LuAuO₂ (P6₃/mmc) / hybrid DFT (HSE06) / n-type Fermi surface complexity factor N_v*K* from HSE06: 3.4 / HSE06 conduction-band effective mass in the light-mass direction: 0.36 m0 / HSE06 conduction-band effective mass in the heavy-mass direction: 0.93 m0 / minimum vertical separation between the two lowest conduction bands near the CBM (HSE06): 0.30 eV / assured n-type complexity factor calculated with the HSE06 hybrid functional: 3.4 / assured electron density-of-states effective mass (HSE06): 1.04 m0
RaO (Fm-3m) / hybrid DFT (HSE06) / n-type Fermi surface complexity factor N_v*K* from HSE06: 3.5 / HSE06 conduction-band effective mass in the light-mass direction: 0.49 m0 / HSE06 conduction-band effective mass in the heavy-mass direction: 0.49 m0 / assured n-type complexity factor calculated with the HSE06 hybrid functional: 3.5 / assured electron density-of-states effective mass (HSE06): 1.14 m0 / smallest HSE06 direct gap between the first and second conduction bands near the band edge (up to 5 eV): 3.73 eV